Simulation summary

crystal, space group, case, functional, result
WIrO5, Amm2, -, TPSS, average DOS within approximately ±0.2 eV of the Fermi level 0.238 states/eV per atom
BaSn2Ge2, I4/mmm, -, PBEsol, average DOS within approximately ±0.2 eV of the Fermi level 0.368 states/eV per atom; direction-averaged ωp 4.872 eV; Drude plasma frequency for light polarized in the basal plane 5.268 eV; c-axis unscreened plasma energy 3.963 eV; direction-averaged ρλ 17.56 10⁻¹⁶ Ω m²; ab-plane ρ × λ 15.54 10⁻¹⁶ Ω m²
AlPtLa2, Amm2, -, r2SCAN, average DOS within approximately ±0.2 eV of the Fermi level 1.109 states/eV per atom; average Fermi velocity 2.430 10⁵ m/s; direction-averaged ωp 3.011 eV; direction-averaged ρλ 16.30 10⁻¹⁶ Ω m²
B19 MoRh, Pmma, +4.5% shear strain between [100] and [001], HSE06, average DOS within approximately ±0.2 eV of the Fermi level 0.560 states/eV per atom; average Fermi velocity 6.329 10⁵ m/s; E_strained − E_unstrained 3.679 meV per atom; shear stress 4.489 GPa
L12 Pt3Sn, Pm-3m, +2% biaxial strain in the (001) plane, MS0, average DOS within approximately ±0.2 eV of the Fermi level 0.287 states/eV per atom; average Fermi velocity 3.539 10⁵ m/s; E_strained − E_unstrained 11.65 meV per atom; average in-plane stress (tensile positive) 5.082 GPa
Ti3N2, R3m, -, HSE06, average DOS within approximately ±0.2 eV of the Fermi level 0.341 states/eV per atom
V6Pd2CuAu, Amm2, -3% uniaxial strain along [001], r2SCAN, average DOS within approximately ±0.2 eV of the Fermi level 0.803 states/eV per atom; E_strained − E_unstrained 3.321 meV per atom; σ_uniaxial (tensile > 0) -2.890 GPa
LaTi2PdIr, I4mm, -, vdW-DF-cx, average DOS within approximately ±0.2 eV of the Fermi level 0.778 states/eV per atom